Simulation summary

- rearranged configuration of F- and NH-bearing amorphous Si3N4, one impact of a neutral 25 eV Cl atom, normal incidence, b(H) = 1.77 Å and b(N) = 1.30 Å, with H 0.7 Å above the top and N at it, T_s = 0 K, taken at maximum projectile force: r²SCAN (remark: not checked against measurements; one trajectory, not a mean; a learned potential made the glass) potential energy relative to the slab at rest and the projectile at infinity 10.38 eV
- fluorinated monoclinic HfO2(-111), with 18.3 F per nm², one impact of a neutral 25 eV Ar atom, incident at 30° from the normal, on a line that passes 1.72 Å from F 1.0 Å above the top and 1.09 Å from Hf 0.5 Å below the top, slab at 0 K, at the moment of the greatest force on the projectile: r²SCAN (remark: not checked against measurements; one trajectory, not a mean) potential energy relative to the slab at rest and the projectile at infinity 9.79 eV
- Si(100)-(2×1), with one Br on each dimer atom, one impact of a neutral 50 eV Ar atom, incident at 30° from the normal, on a line that passes 1.73 Å from Br 2.1 Å above the top and 1.54 Å from Si 1.2 Å below the top, slab at 0 K, at the moment of the greatest force on the projectile: HSE06 on r²SCAN geometries (remark: not checked against measurements; one trajectory, not a mean) potential energy relative to the slab at rest and the projectile at infinity 23.41 eV
- α-quartz SiO2(0001) with 9.7 geminal silanols per nm², after adding 5.6 HF per nm², one impact of a neutral 50 eV Ar atom, incident along the normal, aimed at a point 0.1 Å from the highest Si atom, on a line that passes 0.63 Å from O 3.1 Å above the top and 0.63 Å from H 2.6 Å above the top, slab at 0 K, at the moment of the greatest force on the projectile: RPBE on r²SCAN geometries (remark: not checked against measurements; one trajectory, not a mean) potential energy relative to the slab at rest and the projectile at infinity 13.34 eV